DFT results

Formula	Space group	Case	Theory	Remark	Result
ordered PtS0.75SeTe0.25	No. 8	-	r2SCAN+D3(BJ)	-	D(E) averaged from about 0.4 eV below to about 0.4 eV above E_F 0.283 states/eV per atom
ordered TaW0.5Mo0.5S4	No. 8	+3% shear strain between [010] and [100]	PBE+D3(BJ)	-	D(E) averaged from about 0.4 eV below to about 0.4 eV above E_F 0.413 states/eV per atom; strain energy per atom 0.845 meV/atom; tangential stress 0.475 GPa
NbSiC2	No. 156	-	rev-vdW-DF2	-	D(E) averaged from about 0.4 eV below to about 0.4 eV above E_F 0.254 states/eV per atom
HfNb3Se8	No. 65	-	LAK	-	D(E) averaged from about 0.4 eV below to about 0.4 eV above E_F 0.519 states/eV per atom
AlB2As3	No. 164	-	PBE+D3(BJ)	-	D(E) averaged from about 0.4 eV below to about 0.4 eV above E_F 0.336 states/eV per atom
NbMo3S8	P-6m2	-	PBE+D3(BJ)	doubtful	D(E) averaged from about 0.4 eV below to about 0.4 eV above E_F 0.187 states/eV per atom
SmBCO (Sm-123)	-	-	GGA-PBEsol	-	D(E) averaged from about 0.4 eV below to about 0.4 eV above E_F 0.660 states/eV per atom; spin polarization near the Fermi level 55.01 %
ordered W0.125Mo0.875N	No. 187	+1.6% biaxial strain in the (0001) plane	vdW-DF	-	D(E) averaged from about 0.4 eV below to about 0.4 eV above E_F 0.427 states/eV per atom
GeSi5C5Sn	Cm	-	GGA-PBEsol	doubtful	D(E) averaged from about 0.4 eV below to about 0.4 eV above E_F 0.091 states/eV per atom
BaAl2RuO6	No. 11	-	GGA-PBEsol	-	D(E) averaged from about 0.4 eV below to about 0.4 eV above E_F 0.348 states/eV per atom; spin polarization near the Fermi level 41.27 %
tungsten(VI) sulfide (WS3)	No. 191	-	r2SCAN+rVV10	-	D(E) averaged from about 0.4 eV below to about 0.4 eV above E_F 0.484 states/eV per atom
TiV4C3	No. 194	at 5 GPa	SCAN	-	D(E) averaged from about 0.4 eV below to about 0.4 eV above E_F 0.676 states/eV per atom
Si8C7Ge	No. 6	+2.25% uniaxial strain along [001]	DFT-LDA	-	D(E) averaged from about 0.4 eV below to about 0.4 eV above E_F 0.087 states/eV per atom
Ga3O4	No. 227	-	r²SCAN	-	D(E) averaged from about 0.4 eV below to about 0.4 eV above E_F 0.203 states/eV per atom
TaNbC2	P-6	+2.25% uniaxial strain along [0001], other dimensions held	AM05	-	D(E) averaged from about 0.4 eV below to about 0.4 eV above E_F 0.563 states/eV per atom
Nb3WSi2	No. 5	-	optB88-vdW	-	D(E) averaged from about 0.4 eV below to about 0.4 eV above E_F 0.735 states/eV per atom
Ta3AlC2	No. 194	+1.2% biaxial strain in the (0001) plane	r²SCAN	-	D(E) averaged from about 0.4 eV below to about 0.4 eV above E_F 0.204 states/eV per atom; strain energy per atom 5.901 meV/atom; direction-averaged in-plane stress σ_ip (positive for tension) 5.696 GPa
klockmannite CuSe	P63/mmc	-1.2% biaxial strain in the (0001) plane	DFT-LDA	-	D(E) averaged from about 0.4 eV below to about 0.4 eV above E_F 0.290 states/eV per atom; strain energy per atom 4.159 meV/atom; direction-averaged in-plane stress σ_ip (positive for tension) -2.959 GPa
Nb3W3Co6Ni	No. 8	-	r²SCAN	-	D(E) averaged from about 0.4 eV below to about 0.4 eV above E_F 1.031 states/eV per atom
Lu2ScCd9	No. 164	on the lattice of Lu2ScIn9	GGA-PBEsol	-	D(E) averaged from about 0.4 eV below to about 0.4 eV above E_F 0.739 states/eV per atom
Hf3Ti2Ga3	No. 193	-	revPBE	doubtful: the average over energy may be far from the value at the Fermi level itself, and can even change the other way	D(E) averaged from about 0.4 eV below to about 0.4 eV above E_F 0.861 states/eV per atom
Sn2SiGe3	No. 8	+1.5% uniaxial strain along [010], other dimensions held	GGA-PBEsol	-	D(E) averaged from about 0.4 eV below to about 0.4 eV above E_F 0.122 states/eV per atom; strain energy per atom 1.767 meV/atom; uniaxial stress (+ tensile, − compressive) 1.575 GPa
ordered SnS0.25Se1.75	No. 156	on the lattice of Mo4SSe7	r²SCAN	doubtful	D(E) averaged from about 0.4 eV below to about 0.4 eV above E_F 0.606 states/eV per atom
NbWRu2O8	No. 10	-	r²SCAN	-	D(E) averaged from about 0.4 eV below to about 0.4 eV above E_F 0.526 states/eV per atom